Calculated properties

harmonic transition-state theory on RPBE//rev-vdW-DF2 gives c-[CCCH2CH2CCCH2CH2]* + O* → c-[CCCH2CH2CCCH2CH]* + OH* on Ir(100) a log10 of the forward rate constant in s⁻¹ at 200 °C, per site at unit coverages of 2.3, a log10 of the forward rate constant in s⁻¹ at 300 °C, per site at unit coverages of 4.2, a log10 of the forward rate constant in s⁻¹ at 400 °C, per site at unit coverages of 5.6 and a lg(k_rev/s⁻¹) at 300 °C, site-normalised, unit coverages of 2.8. harmonic transition-state theory on RPBE//rev-vdW-DF2 predicts that the reaction Ru(Me-amd)2(CO)2* → Ru(Me-amd)(CO)2* + Me-amd* on Ru(10-15) precovered with 23.6 B per nm² (1.69 nm² cell, Me-amd: N,N'-dimethylacetamidinate) (remark: the search may have missed a lower arrangement of the layer; the barrier may be too low, as DFT didn't follow the whole path) has a 200 °C forward rate constant, log10(k/s⁻¹) of -7.2, a 300 °C forward rate constant, log10(k/s⁻¹) of -3.6, a 400 °C forward rate constant, log10(k/s⁻¹) of -1.2, a lg(k_rev/s⁻¹) at 300 °C, site-normalised, unit coverages of -31.2 and a base-10 logarithm of the reactive sticking coefficient at 300 °C of -14.4. harmonic transition-state theory on rev-vdW-DF2 gives the reaction Si2Cl6* → 2 SiCl3* on Si-terminated CoSi2(111) precovered with 2.7 Me-amd per nm² (1.49 nm² cell, Me-amd: N,N'-dimethylacetamidinate) (remark: this method missed its lab check on clean surfaces' barriers; the layer has a lower arrangement that the search missed; the barrier may be too low, as DFT didn't follow the whole path; may be too fast, as any rise to the separated fragments isn't counted) a 200 °C forward rate constant, log10(k/s⁻¹) of 6.3, a 300 °C forward rate constant, log10(k/s⁻¹) of 7.7, a 400 °C forward rate constant, log10(k/s⁻¹) of 8.6 and a base-10 logarithm of the reaction probability per incident gas molecule at 300 °C, if not blocked by the layer of -4.4. harmonic transition-state theory on r2SCAN+rVV10//rev-vdW-DF2 gives the surface reaction CH2CHCCH_ads → CHCHCCH_ads + H_ads on single-crystal Rh(100) (remark: the same calculation in rev-vdW-DF2 missed its lab check on barriers) a 200 °C forward rate constant, log10(k/s⁻¹) of 10.4, a 300 °C forward rate constant, log10(k/s⁻¹) of 10.9, a 400 °C forward rate constant, log10(k/s⁻¹) of 11.2, a lg(k_rev/s⁻¹) at 300 °C, site-normalised, unit coverages of 8.3 and a base-10 logarithm of the reactive sticking coefficient at 300 °C of 0.0. harmonic transition-state theory on RPBE//rev-vdW-DF2 predicts that MoCl5* dissociation to MoCl4* + Cl* on Al/Mo(110) with 14.3 Al atoms/nm² (periodic surface cell of 1.12 square nanometres) (remark: it may split as it lands; may be too fast, as any rise to the separated fragments isn't counted) has a 200 °C forward rate constant, log10(k/s⁻¹) of 12.8, a 300 °C forward rate constant, log10(k/s⁻¹) of 12.8 and a 400 °C forward rate constant, log10(k/s⁻¹) of 12.8. harmonic transition-state theory on r2SCAN+rVV10//rev-vdW-DF2 gives the reaction ZrBr* → Zr* + Br* on Si-terminated ZrSi2(021) (axes c < a < b) (remark: the same calculation in rev-vdW-DF2 missed its lab check on barriers) a 200 °C forward rate constant, log10(k/s⁻¹) of -1.1, a 300 °C forward rate constant, log10(k/s⁻¹) of 1.2, a 400 °C forward rate constant, log10(k/s⁻¹) of 2.9 and a lg(k_rev/s⁻¹) at 300 °C, site-normalised, unit coverages of 6.8. harmonic transition-state theory on RPBE//rev-vdW-DF2 predicts that the reaction Hf(NH2)I3* + H* → Hf(NH2)I2* + HI* on Hf/N-terminated HfN(100) (remark: freeing the products takes more than this barrier; a reactant or product has no intact minimum) has a log10 of the forward rate constant in s⁻¹ at 200 °C, per site at unit coverages of -15.3, a log10 of the forward rate constant in s⁻¹ at 300 °C, per site at unit coverages of -10.2 and a log10 of the forward rate constant in s⁻¹ at 400 °C, per site at unit coverages of -6.7. harmonic transition-state theory on RPBE//rev-vdW-DF2 predicts that chlorine transfer to the surface (WOCl4* → WOCl3* + Cl*) on tetragonal WSi2(112) with Si termination and an initial Si adatom density of 14.5 nm⁻² (periodic surface cell of 1.24 square nanometres) (remark: the surface itself rearranges; the layer rearranges into a lower form than its reference; the search may have missed a lower arrangement of the layer; the barrier may be too low, as DFT didn't follow the whole path) has a 200 °C forward rate constant, log10(k/s⁻¹) of 11.9, a 300 °C forward rate constant, log10(k/s⁻¹) of 12.0, a 400 °C forward rate constant, log10(k/s⁻¹) of 12.1, a lg(k_rev/s⁻¹) at 300 °C, site-normalised, unit coverages of -1.9 and a base-10 logarithm of the reactive sticking coefficient at 300 °C of -4.8. harmonic transition-state theory on r2SCAN+rVV10//rev-vdW-DF2 gives the reaction CuI* → Cu* + I* on Al-terminated θ-CuAl2(001) precovered with 21.9 Cu per nm² (1.46 nm² cell) (remark: the same calculation in rev-vdW-DF2 missed its lab check on clean surfaces' barriers; the surface itself rearranges; the layer rearranges into a lower form than its reference; an adsorbed state may be short-lived; it may split as it lands; the layer has a lower arrangement that the search missed; the barrier may be far too high, as the path may not begin at the reactant's lowest pose; counts from the reactant's rearranged layer; the top may be too high, as its layer is in a higher form than the reactant's; the layer is metastable) a 200 °C forward rate constant, log10(k/s⁻¹) of 6.5, a 300 °C forward rate constant, log10(k/s⁻¹) of 7.6 and a 400 °C forward rate constant, log10(k/s⁻¹) of 8.5. harmonic transition-state theory on rev-vdW-DF2 predicts that cleavage of Zr(C2H5)F3* into Zr(C2H4)F3* + H* on a D0₂₃ ZrAl3(110) slab terminated by Al (remark: this method missed its lab check on barriers; the barrier may be too low, as DFT didn't follow the whole path) has a 200 °C forward rate constant, log10(k/s⁻¹) of 7.9, a 300 °C forward rate constant, log10(k/s⁻¹) of 8.8, a 400 °C forward rate constant, log10(k/s⁻¹) of 9.4 and a lg(k_rev/s⁻¹) at 300 °C, site-normalised, unit coverages of 8.6. harmonic transition-state theory on optB88-vdW//rev-vdW-DF2 predicts that the reaction Hf(CH3)2Cp2* → Hf(CH3)Cp2* + CH3* on Si-terminated HfSi(210) (axes b < c < a) (remark: the same calculation in rev-vdW-DF2 missed its lab check on barriers; the barrier may be too low, as DFT didn't follow the whole path) has a 200 °C forward rate constant, log10(k/s⁻¹) of 3.7, a 300 °C forward rate constant, log10(k/s⁻¹) of 5.1, a 400 °C forward rate constant, log10(k/s⁻¹) of 6.1, a lg(k_rev/s⁻¹) at 300 °C, site-normalised, unit coverages of 4.4 and a base-10 logarithm of the reactive sticking coefficient at 300 °C of -1.5. harmonic transition-state theory on rev-vdW-DF2 predicts that Ru(CO)5* → Ru(CO)4* + CO* on Al-terminated RuAl(100) with 14.9 preadsorbed Al atoms/nm² (periodic surface cell of 1.61 square nanometres) (remark: this method missed its lab check on clean surfaces' barriers; an adsorbed state may be short-lived; the surface itself rearranges; the layer is metastable; may be too fast, as any rise to the separated fragments isn't counted; further bonds break past the saddle) has a 200 °C forward rate constant, log10(k/s⁻¹) of 10.7, a 300 °C forward rate constant, log10(k/s⁻¹) of 11.0 and a 400 °C forward rate constant, log10(k/s⁻¹) of 11.3. harmonic transition-state theory on RPBE//rev-vdW-DF2 predicts that AlH3Cl_ads → AlH2Cl_ads + H_ads on aluminum-terminated Ni2Al3(10-11) has a 200 °C forward rate constant, log10(k/s⁻¹) of 10.7, a 300 °C forward rate constant, log10(k/s⁻¹) of 11.2, a 400 °C forward rate constant, log10(k/s⁻¹) of 11.6 and a lg(k_rev/s⁻¹) at 300 °C, site-normalised, unit coverages of 10.0. harmonic transition-state theory on r2SCAN+rVV10//rev-vdW-DF2 gives the reaction Mo(N(CH3)2)4* → Mo(N(CH3)2)3* + N(CH3)2* on Si-terminated tetragonal MoSi2(112) precovered with 3.6 N(CH3)2 per nm² (periodic surface cell of 1.65 square nanometres) (remark: the same calculation in rev-vdW-DF2 missed its lab check on clean surfaces' barriers; may be too fast, as any rise to the separated fragments isn't counted) a 200 °C forward rate constant, log10(k/s⁻¹) of 0.0, a 300 °C forward rate constant, log10(k/s⁻¹) of 2.0, a 400 °C forward rate constant, log10(k/s⁻¹) of 3.4 and a base-10 logarithm of the reaction probability per incident gas molecule at 300 °C, if not blocked by the layer of -9.9. harmonic transition-state theory on optB88-vdW//rev-vdW-DF2 gives the reaction Si2H6* → 2 SiH3* on Ni-terminated δ-Ni2Si(100) (axes b < a < c) precovered with 2.9 CH2CHCH2 per nm² (1.05 nm² cell) (remark: the same calculation in rev-vdW-DF2 missed its lab check on clean surfaces' barriers; the layer rearranges into a higher form than its reference, and a lower one may exist; it may split as it lands; only an estimate, as no saddle converged) a 200 °C forward rate constant, log10(k/s⁻¹) of 5.6, a 300 °C forward rate constant, log10(k/s⁻¹) of 7.0 and a 400 °C forward rate constant, log10(k/s⁻¹) of 7.9. harmonic transition-state theory on optB88-vdW//rev-vdW-DF2 predicts that CHCHC* dissociation into CHC* and CH* on the Si/Ti-terminated Ti5Si3(0001) surface (remark: the same calculation in rev-vdW-DF2 missed its lab check on barriers; the program warned about an electronic state) has a 200 °C forward rate constant, log10(k/s⁻¹) of 0.2, a 300 °C forward rate constant, log10(k/s⁻¹) of 2.4, a 400 °C forward rate constant, log10(k/s⁻¹) of 4.0 and a lg(k_rev/s⁻¹) at 300 °C, site-normalised, unit coverages of -6.3. harmonic transition-state theory on RPBE//rev-vdW-DF2 predicts that the reaction Ti(NH3)CpCl2* → Ti(NH3)CpCl* + Cl* on N/Ti-terminated TiN(100) has a 200 °C forward rate constant, log10(k/s⁻¹) of 11.2, a 300 °C forward rate constant, log10(k/s⁻¹) of 11.4 and a 400 °C forward rate constant, log10(k/s⁻¹) of 11.6. harmonic transition-state theory on RPBE//rev-vdW-DF2 gives the surface reaction CCNH_ads → CCN_ads + H_ads on single-crystal Pt(111) a 200 °C forward rate constant, log10(k/s⁻¹) of 2.5, a 300 °C forward rate constant, log10(k/s⁻¹) of 4.3, a 400 °C forward rate constant, log10(k/s⁻¹) of 5.6 and a lg(k_rev/s⁻¹) at 300 °C, site-normalised, unit coverages of 1.6. harmonic transition-state theory on rev-vdW-DF2 gives the transfer of HN(CH3)2 from adsorbed Ta(HN(CH3)2)(NH) onto the N-terminated ε-TaN(10-11) surface to leave adsorbed Ta(NH) (remark: this method missed its lab check on barriers) a 200 °C forward rate constant, log10(k/s⁻¹) of 5.0, a 300 °C forward rate constant, log10(k/s⁻¹) of 6.4, a 400 °C forward rate constant, log10(k/s⁻¹) of 7.4 and a lg(k_rev/s⁻¹) at 300 °C, site-normalised, unit coverages of 4.6. harmonic transition-state theory on r2SCAN+rVV10//rev-vdW-DF2 predicts that SiH2I2(ads) → SiH2I(ads) + I(ads) on Si-terminated NiSi2(111), PF3-precovered at 1.7 nm⁻² (periodic surface cell of 1.15 square nanometres) (remark: the same calculation in rev-vdW-DF2 missed its lab check on clean surfaces' barriers; an adsorbed state may be short-lived; only an estimate, as no saddle converged) has a 200 °C forward rate constant, log10(k/s⁻¹) of 10.6, a 300 °C forward rate constant, log10(k/s⁻¹) of 11.0, a 400 °C forward rate constant, log10(k/s⁻¹) of 11.2 and a lg(k_rev/s⁻¹) at 300 °C, site-normalised, unit coverages of -1.4. harmonic transition-state theory on RPBE//rev-vdW-DF2 gives the reaction RhCl(CO)2* → RhCl(CO)* + CO* on Si-terminated MnP-type RhSi(011) (axes b < a < c) precovered with 20.2 Rh per nm² (periodic surface cell of 1.58 square nanometres) (remark: the surface itself rearranges; an adsorbed state may be short-lived; it may split as it lands; may be too fast, as any rise to the separated fragments isn't counted) a 200 °C forward rate constant, log10(k/s⁻¹) of 11.4, a 300 °C forward rate constant, log10(k/s⁻¹) of 11.6 and a 400 °C forward rate constant, log10(k/s⁻¹) of 11.8. harmonic transition-state theory on r2SCAN+rVV10//rev-vdW-DF2 predicts that SiIN(CH3)2_ads → SiN(CH3)2_ads + I_ads on silicon-terminated Mo5Si3(110) (remark: the same calculation in rev-vdW-DF2 missed its lab check on barriers) has a 200 °C forward rate constant, log10(k/s⁻¹) of 10.7, a 300 °C forward rate constant, log10(k/s⁻¹) of 11.1, a 400 °C forward rate constant, log10(k/s⁻¹) of 11.4 and a lg(k_rev/s⁻¹) at 300 °C, site-normalised, unit coverages of 3.2. harmonic transition-state theory on RPBE//rev-vdW-DF2 predicts that the reaction SiF4* → SiF3* + F* on Ru/Si-terminated CsCl-type RuSi(110) precovered with 14.4 Si per nm² (periodic surface cell of 0.97 square nanometres) has a 200 °C forward rate constant, log10(k/s⁻¹) of -2.9, a 300 °C forward rate constant, log10(k/s⁻¹) of -0.4, a 400 °C forward rate constant, log10(k/s⁻¹) of 1.4 and a base-10 logarithm of the reactive sticking coefficient at 300 °C of -16.2. harmonic transition-state theory on r2SCAN+rVV10//rev-vdW-DF2 gives the reaction NH* → H* + N* on Al/Cu-terminated η2-CuAl(001) (axes b < c < a) (remark: the same calculation in rev-vdW-DF2 missed its lab check on barriers) a 200 °C forward rate constant, log10(k/s⁻¹) of -4.7, a 300 °C forward rate constant, log10(k/s⁻¹) of -1.6, a 400 °C forward rate constant, log10(k/s⁻¹) of 0.5 and a lg(k_rev/s⁻¹) at 300 °C, site-normalised, unit coverages of 1.3. harmonic transition-state theory on rev-vdW-DF2 predicts that the reaction Al(N(CH3)2)(dmap)* → Al(N(CH3)2)* + dmap* on Al-terminated NiAl(100) (dmap: 1-dimethylamino-2-propoxide) (remark: this method missed its lab check on barriers; only an estimate, as no saddle converged) has a 200 °C forward rate constant, log10(k/s⁻¹) of 3.5, a 300 °C forward rate constant, log10(k/s⁻¹) of 5.3, a 400 °C forward rate constant, log10(k/s⁻¹) of 6.6 and a lg(k_rev/s⁻¹) at 300 °C, site-normalised, unit coverages of 4.8. harmonic transition-state theory on optB88-vdW//rev-vdW-DF2 predicts that the dissociation of adsorbed TiI4 into adsorbed TiI3 and I on the Ti-covered, Al-terminated Al3Ti(110) surface (17.9 Ti nm⁻²) (periodic surface cell of 1.4 square nanometres) (remark: the same calculation in rev-vdW-DF2 missed its lab check on clean surfaces' barriers; the program warned about an electronic state; it may split as it lands; may be too fast, as any rise to the separated fragments isn't counted) has a 200 °C forward rate constant, log10(k/s⁻¹) of 12.3, a 300 °C forward rate constant, log10(k/s⁻¹) of 12.3 and a 400 °C forward rate constant, log10(k/s⁻¹) of 12.3. harmonic transition-state theory on rev-vdW-DF2 gives the dissociation step Mo(NH3)P(PF3)2(ad) → Mo(NH3)P(PF3)(ad) + PF3(ad) on β-Mo2N(001) with mixed Mo/N termination (remark: this method missed its lab check on barriers; only an estimate, as no saddle converged) a 200 °C forward rate constant, log10(k/s⁻¹) of 1.6, a 300 °C forward rate constant, log10(k/s⁻¹) of 3.7, a 400 °C forward rate constant, log10(k/s⁻¹) of 5.1 and a lg(k_rev/s⁻¹) at 300 °C, site-normalised, unit coverages of 4.6.